Calculations on a nanosheet of ScOCl [Pmmn] (3-layer-thick film) with HSE06+D3 (remark: doubtful: two programs disagree under rVV10) yield a hole mass (harmonic mean over directions) of 0.760 m_e.

Calculations on a nanosheet of HfZrS₂Se₂ [Pm] (2-layer-thick film) with rVV10 yield a hole mass (harmonic mean over directions) of 0.218 m_e.

Calculations on a nanosheet of PbO [Pnma] (4-layer-thick film) with LAK yield a hole mass (harmonic mean over directions) of 2.341 m_e.

With r²SCAN+D3(BJ)-ATM, we obtain for AsSBr [P2₁/m] a hole mass (harmonic mean over directions) of 1.168 m_e.